Computed values

When a-Al-B-Si-Sr-O (cation ratio Al:B:Si:Sr = 54:25:16:5) is calculated with r²SCAN+rVV10 (remark: a learned potential made the glass; this method failed its lab check; its conductivities tend to be low), the κAF at 600 K is 1.13 W m-1 K-1.
We ran r²SCAN+rVV10 on amorphous Zr42Te58 oxide (remark: a learned potential made the glass; this method failed its lab check; its conductivities tend to be low) and found that its κAF at 100 K is 0.312 W m-1 K-1, its κAF at 150 K is 0.417 W m-1 K-1, its κAF at 200 K is 0.492 W m-1 K-1, its κAF at 250 K is 0.546 W m-1 K-1, its κAF at 400 K is 0.635 W m-1 K-1 and its κAF at 500 K is 0.663 W m-1 K-1.
We ran r²SCAN+rVV10 on amorphous germanium-arsenic-tellurium-selenium (25 at.% Ge, 17 at.% As, 14 at.% Te and 44 at.% Se) (remark: a learned potential made the glass; this method failed its lab check; its conductivities tend to be low) and found that its κAF at 100 K is 0.131 W m-1 K-1, its κAF at 150 K is 0.138 W m-1 K-1, its κAF at 200 K is 0.142 W m-1 K-1, its κAF at 250 K is 0.143 W m-1 K-1, its κAF at 400 K is 0.145 W m-1 K-1 and its κAF at 500 K is 0.146 W m-1 K-1.
We ran r²SCAN+rVV10 on a-Zr-Ti-Bi-O (cation ratio Zr:Ti:Bi = 50:33:17) (remark: a learned potential made the glass; this method failed its lab check; its conductivities tend to be low) and found that its κAF at 100 K is 0.422 W m-1 K-1, its κAF at 150 K is 0.613 W m-1 K-1, its κAF at 200 K is 0.752 W m-1 K-1, its κAF at 250 K is 0.852 W m-1 K-1, its κAF at 400 K is 1.01 W m-1 K-1 and its κAF at 500 K is 1.06 W m-1 K-1.
When amorphous Ge50S27Te23 is calculated with r²SCAN+rVV10 (remark: a learned potential made the glass; this method failed its lab check; its conductivities tend to be low), the κAF at 600 K is 0.196 W m-1 K-1.
When amorphous Ge31Sb11Te58 is calculated with r²SCAN+rVV10 (remark: a learned potential made the glass; this method failed its lab check; its conductivities tend to be low), the κAF at 100 K is 0.152 W m-1 K-1, the κAF at 150 K is 0.159 W m-1 K-1, the κAF at 200 K is 0.161 W m-1 K-1, the κAF at 250 K is 0.162 W m-1 K-1, the κAF at 400 K is 0.163 W m-1 K-1 and the κAF at 500 K is 0.164 W m-1 K-1.
When a-Si-P-K-O (cation ratio Si:P:K = 55:30:15) is calculated with r²SCAN+rVV10 (remark: a learned potential made the glass; the cells have voids; this method failed its lab check; its conductivities tend to be low), the κAF at 100 K is 0.338 W m-1 K-1, the κAF at 150 K is 0.451 W m-1 K-1, the κAF at 200 K is 0.532 W m-1 K-1, the κAF at 250 K is 0.591 W m-1 K-1, the κAF at 400 K is 0.699 W m-1 K-1 and the κAF at 500 K is 0.740 W m-1 K-1.
We ran r²SCAN+rVV10 on amorphous gallium-antimony-selenium (24 at.% Ga, 9 at.% Sb and 67 at.% Se) (remark: a learned potential made the glass; this method failed its lab check; its conductivities tend to be low) and found that its κAF at 600 K is 0.172 W m-1 K-1.
When a-In-Sn-Ge-O (cation ratio In:Sn:Ge = 70:25:5) is calculated with r²SCAN+rVV10 (remark: a learned potential made the glass; this method failed its lab check; its conductivities tend to be low), the κAF at 600 K is 0.855 W m-1 K-1.
We ran r²SCAN+rVV10 on amorphous Hf57Ta37Zr6 oxide (remark: a learned potential made the glass; this method failed its lab check; its conductivities tend to be low) and found that its κAF at 600 K is 0.905 W m-1 K-1.
We ran r²SCAN+rVV10 on a-Si-Ca-La-O (cation ratio Si:Ca:La = 54:35:11) (remark: a learned potential made the glass; this method failed its lab check; its conductivities tend to be low) and found that its κAF at 600 K is 0.898 W m-1 K-1.
We ran r²SCAN+rVV10 on amorphous Al/B-doped SiO2 (13 cation % Al and 6 cation % B) (remark: a learned potential made the glass; this method failed its lab check; its conductivities tend to be low) and found that its κAF at 100 K is 0.464 W m-1 K-1, its κAF at 150 K is 0.642 W m-1 K-1, its κAF at 200 K is 0.766 W m-1 K-1, its κAF at 250 K is 0.856 W m-1 K-1, its κAF at 400 K is 1.02 W m-1 K-1 and its κAF at 500 K is 1.08 W m-1 K-1.
We ran r²SCAN+rVV10 on amorphous silver-germanium-tellurium-selenium (17 at.% Ag, 47 at.% Ge, 31 at.% Te and 5 at.% Se) (remark: a learned potential made the glass; this method failed its lab check; its conductivities tend to be low) and found that its κAF at 100 K is 0.180 W m-1 K-1, its κAF at 150 K is 0.191 W m-1 K-1, its κAF at 200 K is 0.195 W m-1 K-1, its κAF at 250 K is 0.197 W m-1 K-1, its κAF at 400 K is 0.199 W m-1 K-1 and its κAF at 500 K is 0.200 W m-1 K-1.
We ran r²SCAN+rVV10 on a-Ta-Zr-Al-O (cation ratio Ta:Zr:Al = 68:18:14) (remark: a learned potential made the glass; this method failed its lab check; its conductivities tend to be low) and found that its κAF at 600 K is 0.882 W m-1 K-1.
When a-Sn-Zn-Al-Ga-O (cation ratio Sn:Zn:Al:Ga = 42:27:25:6) is calculated with r²SCAN+rVV10 (remark: a learned potential made the glass; this method failed its lab check; its conductivities tend to be low), the κAF at 600 K is 0.941 W m-1 K-1.
We ran r²SCAN+rVV10 on amorphous Si-doped Al2O3 (16 cation % Si) (remark: a learned potential made the glass; this method failed its lab check; its conductivities tend to be low) and found that its κAF at 100 K is 0.527 W m-1 K-1, its κAF at 150 K is 0.830 W m-1 K-1, its κAF at 200 K is 1.06 W m-1 K-1, its κAF at 250 K is 1.23 W m-1 K-1, its κAF at 400 K is 1.53 W m-1 K-1 and its κAF at 500 K is 1.62 W m-1 K-1.